Calculated properties

At the r2SCAN+rVV10 level, Sr:ZrO2 in the antipolar Pbca phase, 3.12 cation% Sr, with compensating V_O on 1.56% of O sites (coherent with the (111) plane of the polar phase at -3% biaxial strain, in its own most stable orientation, one SQS supercell (Zr31SrO63)) shows a volume per cation site of 32.88 Å³ and a mean in-plane stress (positive if tensile) of -11.1 GPa.

At the r2SCAN+rVV10 level, rock salt Al0.83Sc0.17N with Lu on 8.33% of the cation sites (stress-free, one quasi-random Al36Sc8Lu4N48 cell) shows a volume per cation site of 18.51 Å³.

According to r2SCAN+rVV10, monoclinic ZrO2, space group P21/c, with Ti substituted on 12.5% of the cation sublattice (coherent with the (001) plane of the polar phase at 0% biaxial strain, in its own most stable orientation, one SQS supercell (Zr28Ti4O64)) has a volume per cation site of 34.14 Å³ and a mean in-plane stress (positive if tensile) of 0.4 GPa.

At the r2SCAN+rVV10 level, Sc-substituted polar orthorhombic ZrO2 with Sc on 6.25% of cation sites and 1.56% of the O sites vacant to compensate it ((111) thin film, in-plane biaxial strain +2%, one Zr30Sc2O63 quasirandom supercell, homogeneous ferroelectric switching with the path passing through the tetragonal polymorph) shows a volume per cation site (at the transition state) of 34.45 Å³ and a calculated band gap (at the transition state) of 4.18 eV.

According to r2SCAN+rVV10, wurtzite Al0.67Sc0.33N with Y on 8.33% of the cation sites ((0001) film at 0% biaxial strain, one quasi-random Al28Sc16Y4N48 cell) has a volume per cation site of 24.07 Å³, a c/a ratio of 1.510, a mean internal parameter u of 0.3999 and a mean in-plane stress (positive if tensile) of 0.0 GPa.

According to r2SCAN+rVV10, wurtzite-structure AlN with 25% of its cation sites occupied by Lu (zero external stress, single Al36Lu12N48 SQS cell, concerted ferroelectric switching via layered hexagonal geometry) has a volume per cation site (at the transition state) of 22.33 Å³, a c/a ratio (at the transition state) of 1.276 and a calculated band gap (at the transition state) of 2.24 eV.

At the r2SCAN+rVV10 level, tetragonal (P42/nmc) Hf0.5Zr0.5O2 with Mg on 6.25% of the cation sites and compensating vacancies on 3.12% of the O sites (clamped to the polar phase's (111) plane at +2% biaxial strain, in its own lowest orientation, one quasi-random Hf15Zr15Mg2O62 cell) (remark: the tetragonal cell is distorted, and is tetragonal only on average) shows a volume per cation site of 33.59 Å³ and a mean in-plane stress (positive if tensile) of 3.9 GPa.

According to r2SCAN+rVV10, layer-ordered wurtzite GaN with Sc on 41.7% of cation sites, filling one basal plane after the next adjacent one (Ga28Sc20N48 cell relaxed to zero stress, P reversal in 48 f.u., lowest-energy path obtained with no constraints imposed) has a volume per cation site (at the transition state) of 25.60 Å³, a c/a ratio (at the transition state) of 1.625 and a calculated band gap (at the transition state) of 2.50 eV.